- monoclinic As$_{2}$CoO$_{7}$Sr (P2$_{1}$/c): r2SCAN+U highest phonon frequency 926 cm-1, highest longitudinal phonon frequency at gamma 923 cm-1, mean phonon frequency 382 cm-1, Debye temperature of the mean phonon frequency 733 K, widest phonon gap 169 cm-1, zero point energy 71.1 meV/atom
- CdI2-type nickel(IV) oxide: r2SCAN+U+rVV10 highest phonon frequency 704 cm-1, highest longitudinal phonon frequency at gamma 698 cm-1, mean phonon frequency 481 cm-1, Debye temperature of the mean phonon frequency 923 K, widest phonon gap 0 cm-1, zero point energy 89.5 meV/atom
- Au7P10I (P-31m): DFT-r2SCAN highest phonon frequency 523 cm-1, mean phonon frequency 224 cm-1, Debye temperature of the mean phonon frequency 430 K, widest phonon gap 26 cm-1, zero point energy 41.7 meV/atom, isochoric specific heat at 298 K 0.216 J/(g K)
- RbAuO2 (Cmcm): DFT-r2SCAN highest phonon frequency 673 cm-1, highest longitudinal phonon frequency at gamma 673 cm-1, mean phonon frequency 272 cm-1, Debye temperature of the mean phonon frequency 522 K, widest phonon gap 191 cm-1, zero point energy 50.7 meV/atom
- half-Heusler PtSnTi (F-43m): DFT-r2SCAN highest phonon frequency 270 cm-1, highest longitudinal phonon frequency at gamma 239 cm-1, mean phonon frequency 169 cm-1, Debye temperature of the mean phonon frequency 325 K, widest phonon gap 25 cm-1, zero point energy 31.5 meV/atom
- orthorhombic hafnium pentatelluride (Cmcm): r2SCAN+rVV10 (remark: may be too low, without LO-TO splitting) highest phonon frequency 210 cm-1
- vacancy-ordered double perovskite rubidium hexabromostannate(IV): r2SCAN+rVV10 (remark: has imaginary modes) highest phonon frequency 238 cm-1, highest longitudinal phonon frequency at gamma 237 cm-1
- AgMnSnSe4 (Imma): DFT-r2SCAN highest phonon frequency 233 cm-1, mean phonon frequency 130 cm-1, Debye temperature of the mean phonon frequency 250 K, widest phonon gap 0 cm-1, zero point energy 24.2 meV/atom, isochoric specific heat at 298 K 0.281 J/(g K)
- CaVF4 (I41md): r2SCAN+U highest phonon frequency 531 cm-1, highest longitudinal phonon frequency at gamma 531 cm-1, mean phonon frequency 265 cm-1, Debye temperature of the mean phonon frequency 508 K, widest phonon gap 0 cm-1, zero point energy 49.2 meV/atom
- Heusler GaMnRu$_{2}$ (Fm-3m): DFT-r2SCAN highest phonon frequency 286 cm-1, mean phonon frequency 198 cm-1, Debye temperature of the mean phonon frequency 380 K, widest phonon gap 0 cm-1, zero point energy 36.8 meV/atom, isochoric specific heat at 298 K 0.282 J/(g K)
- Ba3Ti2S7 (I4/mmm): DFT-r2SCAN (remark: has imaginary modes; may be too low, without LO-TO splitting) highest phonon frequency 426 cm-1
- hexagonal rubidium calcium fluorocarbonate (P-62m): DFT-r2SCAN highest phonon frequency 1535 cm-1, highest longitudinal phonon frequency at gamma 1535 cm-1, mean phonon frequency 424 cm-1, Debye temperature of the mean phonon frequency 813 K, widest phonon gap 298 cm-1, zero point energy 78.8 meV/atom